Calculated properties

A neutral gallium vacancy defect (v(Ga)) in AlGaInP3 (Cm) (36-atom host supercell, chemical potentials taken from the elemental phases) was studied in DFT-LDA (remark: doubtful: it includes the strain energy of another functional's geometry), where its E_form equals 4.8 eV.
Within GGA-PBE, the ordered Cs0.5Rb0.5O(100) surface (Imm2) (slab thickness = 4.2 Å) is found to have an electron affinity of 1.0 eV.
A neutral gold-on-indium antisite (Au(In)) in Au4In2Rb (I4/mcm) (calculated in a cell of 28 atoms) was studied in PBE+D4, where its D(E) averaged from about 0.4 eV below to about 0.4 eV above EF equals 0.305 states/eV per atom.
Within PET-OMAD-S (machine-learned potential), the (110) surface of Pb2SSe (P4mm) (9.2 Å film) is found to have a surface energy of 0.3 J/m2.